DFT results

Crystal & Space group & System & Functional & Total spin magnetic moment of the cell [Bohr magnetons] & Maximum site-projected spin moment [Bohr magnetons] \\
\hline
thallium(I) hexafluorosilicate & #225 & neutral $\mathrm{Vac_{F}}$, 36-atom cell & LDA+U & 0.928 & 0.290 \\